Calculated properties

With r2SCAN meta-GGA, we obtain for Sc6Ru3Pd2 (Immm) a mean atomic volume of 18 Å³ per atom.

Calculations on Hg3Be2Se4Te (Imm2) with PET-OMAD-S (machine-learned potential) yield a mean atomic volume of 24 Å³ per atom.

With DFT (PBEsol), we obtain for RuPtCu2Al2 (Fmm2) (on the lattice of RuCoCu2Al2) a D(E) averaged from about 0.2 eV below to about 0.2 eV above EF of 0.596 states/eV per atom.

With HSE06 hybrid DFT, we obtain for ordered In0.5Al1.5S0.5Te2.5 (Cm) (at 1.5 GPa) a calculated bandgap of 1.2 eV.

With MACE-MPA-0 (machine-learned potential), we obtain for Ni5PbGe (P4/mmm) (constrained to the Pt5PbGe lattice) a GH of 10.90 GPa, a polycrystalline Young's modulus (Hill) of 29.35 GPa, an elastic modulus C11 of 60.90 GPa, an elastic modulus C12 of 22.05 GPa, an elastic modulus C13 of 22.74 GPa and an elastic modulus C33 of 37.09 GPa.

With r2SCAN meta-GGA, we obtain for Ti3TaAl2N2 (P-3m1) (P-3m1 order with 0% unlike pairs) a formation energy from the elements of -1.2 eV/atom.

Calculations on Rh4NiAuZn6 (I4/mmm) with MACE-MPA-0 (machine-learned potential) yield an elastic modulus C44 of 81.51 GPa, a Poisson's ratio (Voigt–Reuss–Hill average) of 0.337, an aggregate compressional wave velocity VP of 4.600 km/s, a shear sound speed (polycrystalline) of 2.284 km/s and a Debye temperature from elastic constants of 317.0 K.

With DFT (PBEsol), we obtain for Ga2S3 (Cm) (-0.8% uniaxial strain parallel to [001]) a ΔE vs. the undeformed cell of 0.230 meV atom⁻¹ and a tension-positive uniaxial stress of -0.257 GPa.